HSE06+D3 predicts that orthorhombic InS in Pnnm (species: S) has an energy to release solid elemental sulfur of 1.32 eV per S atom and a first-step mass loss due to S release of 21.8 %.